Computed values

| compound | method | remark | activation barrier relative to the adsorbed reactant [eV] |
|---|---|---|---|
| elementary step C<sub>2</sub>H<sub>5</sub>* → CH<sub>3</sub>CH* + H* on the Si-terminated (011) surface of MnP-type RhSi (axes b < a < c) | rev-vdW-DF2 | this method missed its lab check | 1.17 |